substitutional N at the O site in amorphous InGaZnO4 quenched at 270 K/ps (charge +1, as N bonded to an O, with O bonded to Zn at 2.00 Å, In at 2.24 Å, In at 2.50 Å, and N bonded to Ga at 1.93 Å, Ga at 1.97 Å, In at 2.21 Å, Zn at 2.44 Å) was studied in r2SCAN (remark: a learned potential made the glass), where its r(O–N) equals 1.529 Å, its highest harmonic frequency from a partial Hessian of the defect atoms only equals 782 cm^-1, its QTAIM charge of that O atom equals -0.90 e and its QTAIM charge of that N atom equals -0.95 e.